amorphous Ta2O5 with 4.7 OH per nm², Al atom (in AlCl; bonded to Cl, and to 3 O of the surface) of the adsorbed product of the step O-H* + O-AlMeCl* → (O)2AlCl* + CH4 (earlier: AlMe2Cl monomer binds at O-H and loses Me as CH4), coverage 0.79 per nm²; r2SCAN ΔSCF on r2SCAN+rVV10 geometries (remark: not checked against measurements; one small patch, and a learned potential made the glass; the surface is metastable, as it has a lower form; the product may have lower forms); ΔBE(Al 2p3/2) vs. Al bonded to 2 C and Cl in AlMe2Cl(g) -1.19 eV; initial-state contribution to the Al 2p3/2 core-level shift relative to Al bonded to 2 C and Cl in gaseous AlMe2Cl 0.03 eV; screening contribution to the Al 2p3/2 CLS relative to gas-phase DMACl (Al bonded to 2 C and Cl) -1.22 eV
AlN(0001) with 75% F coverage relative to the top-layer Al sites, surface Al atom (bonded to 3 N; 1.8 Å below the adsorbate-free surface's top heavy atom) beside intact adsorbed EtSH, areal coverage of 1.00 per square nanometer; PBEsol ΔSCF on r2SCAN+rVV10 geometries (remark: its lab check passed, but had no case like this; the slab has an unscreened polarization field; the slab's own field lowers the top's lines by roughly 0.55 eV against the substrate's; a bond of the surface opens); ΔEB(Al 2p3/2) relative to the substrate line 0.69 eV
Al2O3 (amorphous, 7.2 surface OH per nm²), surface Al atom (bonded to 5 O, and to O of the adsorbate; 2.0 Å below the adsorbate-free surface's top heavy atom) beside intact adsorbed Ti(OiPr)4, areal coverage of 0.45 per square nanometer; PBEsol ΔSCF on r2SCAN+rVV10 geometries (remark: its lab check passed, but had no case like this; one small patch, and a learned potential made the glass; the surface is metastable, as it has a lower form; a bond of the surface opens); ΔEB(Al 2p3/2) relative to the substrate line 0.57 eV
a-Si2N2O carrying 1.7 NH2, 3.4 OH and 3.4 NH groups per square nanometre, Al atom (bonded to 3 C, and to O of the surface) of intact adsorbed AlMe3, areal coverage of 0.85 per square nanometer; r2SCAN ΔSCF on r2SCAN+rVV10 geometries (remark: not checked against measurements; one small patch, and a learned potential made the glass; the surface is metastable, as it has a lower form); Al 2p3/2 chemical shift referenced to Al bonded to 3 C in trimethylaluminum (TMA) vapor -2.15 eV; initial-state Al 2p3/2 binding energy shift vs. Al bonded to 3 C in gas-phase AlMe3 -1.01 eV; final-state part of the Al 2p3/2 CLS vs. Al bonded to 3 C in gas-phase trimethylaluminum -1.14 eV
clean NiAl(110) slab, surface Al atom (bonded to 6 Ni and 2 Al, and to N of the adsorbate; 0.2 Å above the adsorbate-free surface's top heavy atom) beside intact adsorbed EtNH2, areal coverage of 1.08 per square nanometer; r2SCAN ΔSCF on r2SCAN+rVV10 geometries (remark: its lab check passed, but had no case like this); ΔEB(Al 2p3/2) relative to the substrate line 0.31 eV; initial-state component of the Al 2p3/2 binding energy shift with respect to the substrate line 0.40 eV; core-hole screening contribution to the Al 2p3/2 BE shift relative to the substrate signal -0.09 eV
monoclinic HfO2(-111) fluorinated to 18.3 F atoms/nm², Al atom (bonded to 2 C, and to F of the surface) of intact adsorbed AlEt3, areal coverage of 0.76 per square nanometer; PBEsol ΔSCF on r2SCAN+rVV10 geometries (remark: not checked against measurements; the surface is metastable, as it has a lower form; partly dissociated, with a bond stretched by over 18%; a bond of the surface opens); Al 2p3/2 core-level shift relative to Al bonded to 3 C in gas-phase AlEt3 1.08 eV
Si0.5Ge0.5(100) with Si–OH and Ge–H on every dimer, alternating sides along the dimer row, Al atom (bonded to 3 Cl, and to O of the surface) of intact adsorbed AlCl3, areal coverage of 0.82 per square nanometer; HSE06 ΔSCF on r2SCAN+rVV10 geometries (remark: not checked against measurements; one random arrangement of the alloy); Al 2p3/2 chemical shift referenced to the aluminum atom bonded to 3 Cl in the free AlCl3 molecule -2.74 eV
(101) face of alpha-cristobalite SiO2 carrying 4.9 hydroxyls per square nanometre as single silanols, Al atom (in CH3AlClO3; bonded to C and Cl, and to 2 O of the surface) of the adsorbed product of the step O-AlMeCl* + O3 → O-AlCl(CH2-OOOH)* (earlier: AlMe2Cl monomer binds at O-H and loses Me as CH4), areal coverage of 0.61 per square nanometer; r2SCAN ΔSCF on r2SCAN+rVV10 geometries (remark: not checked against measurements; the product may have lower forms); ΔBE(Al 2p3/2) vs. Al bonded to 2 C and Cl in AlMe2Cl(g) -0.22 eV; initial-state contribution to the Al 2p3/2 core-level shift relative to Al bonded to 2 C and Cl in gaseous AlMe2Cl 0.54 eV; screening contribution to the Al 2p3/2 CLS relative to gas-phase DMACl (Al bonded to 2 C and Cl) -0.76 eV